Calculated properties

Formula, Symmetry, System, Functional, C_Q(⁶⁹Ga) [MHz], Asymmetry parameter η, N↑ − N↓ in the atom's Voronoi cell [electrons], s-orbital spin population in the atom's PAW sphere [electrons], p-projected spin magnetization within the atom's PAW sphere [electrons], Atomic d spin population ρ_d (PAW sphere) [electrons]
wurtzite GaN, P63mc, "Fe on Ga's site next to Ge on Ga's site, charge 0, spin 2, about C1 symmetry, nucleus: Ga with 4 N at 1.91 to 1.96 Å, 3.19 Å from the atom with the most spin", hybrid DFT (HSE06), -10.4, 0.31, 0.006, 0.002, 0.003, 0.002